First-principles data

Within DFT-r2SCAN, orthorhombic BaPd<sub>2</sub>Si (space group #63) is found to have an electrons per atom (filled shells, Ba 5p) of 6.0, a band centre from the Fermi level (filled shells, Ba 5p) of -14.17 eV, an electrons per atom (filled shells, Pd 4d) of 9.4, a band centre from the Fermi level (filled shells, Pd 4d) of -3.51 eV, an electrons per atom (filled shells, Si 3p) of 3.1 and a band centre from the Fermi level (filled shells, Si 3p) of -3.40 eV.
RuIr6Ga (space group P4/mmm) was studied in DFT-r2SCAN, where its electrons per atom (filled shells, Ru 4d) equals 7.1, its band centre from the Fermi level (filled shells, Ru 4d) equals -3.69 eV, its electrons per atom (filled shells, Ir 5d) equals 7.9, its band centre from the Fermi level (filled shells, Ir 5d) equals -3.64 eV, its electrons per atom (filled shells, Ga 4s) equals 1.2 and its band centre from the Fermi level (filled shells, Ga 4s) equals -7.97 eV.
trigonal CsBaAcCl<sub>6</sub> (space group #163) was studied in r2SCAN+rVV10, where its electrons per atom (filled shells, Cs 5p) equals 6.0, its band centre from the valence band top (filled shells, Cs 5p) equals -5.45 eV, its electrons per atom (filled shells, Ba 5p) equals 6.0, its band centre from the valence band top (filled shells, Ba 5p) equals -10.10 eV, its electrons per atom (filled shells, Ac 6d) equals 1.6 and its electrons per atom (filled shells, Ac 5f) equals 0.5.
triclinic C<sub>18</sub>H<sub>17</sub>FO<sub>2</sub>S (space group #2) was studied in r2SCAN+rVV10, where its electrons per atom (filled shells, C 2p) equals 2.8, its band centre from the valence band top (filled shells, C 2p) equals -4.82 eV, its electrons per atom (filled shells, H 1s) equals 0.7, its band centre from the valence band top (filled shells, H 1s) equals -5.36 eV, its electrons per atom (filled shells, O 2p) equals 4.5 and its band centre from the valence band top (filled shells, O 2p) equals -4.29 eV.
Within r2SCAN+rVV10, hexagonal BaAgAs (space group #187) is found to have an electrons per atom (filled shells, Ba 5p) of 6.0, a band centre from the Fermi level (filled shells, Ba 5p) of -14.01 eV, an electrons per atom (filled shells, Ag 4d) of 9.8, a band centre from the Fermi level (filled shells, Ag 4d) of -5.34 eV, an electrons per atom (filled shells, As 4s) of 1.8 and a band centre from the Fermi level (filled shells, As 4s) of -10.81 eV.
LaScAgIn (space group F-43m) was studied in DFT-r2SCAN, where its electrons per atom (filled shells, La 5d) equals 2.5, its band centre from the Fermi level (filled shells, La 5d) equals -2.09 eV, its electrons per atom (filled shells, La 4f) equals 0.1, its band centre from the Fermi level (filled shells, La 4f) equals -1.42 eV, its electrons per atom (filled shells, Sc 3d) equals 1.5 and its band centre from the Fermi level (filled shells, Sc 3d) equals -1.42 eV.
orthorhombic Mg<sub>3</sub>Zn<sub>2</sub>Ga<sub>2</sub> (space group #71) was studied in DFT-r2SCAN, where its electrons per atom (filled shells, Zn 3d) equals 10, its band centre from the Fermi level (filled shells, Zn 3d) equals -7.85 eV, its electrons per atom (filled shells, Ga 4s) equals 1.6, its band centre from the Fermi level (filled shells, Ga 4s) equals -6.57 eV, its electrons per atom (filled shells, Ga 4p) equals 3.5 and its band centre from the Fermi level (filled shells, Ga 4p) equals -2.91 eV.
Within DFT-r2SCAN, cubic Mo<sub>2</sub>Cu<sub>3</sub>Ga<sub>8</sub> (space group #220) is found to have an electrons per atom (filled shells, Mo 4d) of 5.7, a band centre from the Fermi level (filled shells, Mo 4d) of -2.69 eV, an electrons per atom (filled shells, Cu 3d) of 9.7, a band centre from the Fermi level (filled shells, Cu 3d) of -3.66 eV, an electrons per atom (filled shells, Ga 4s) of 1.1 and a band centre from the Fermi level (filled shells, Ga 4s) of -6.92 eV.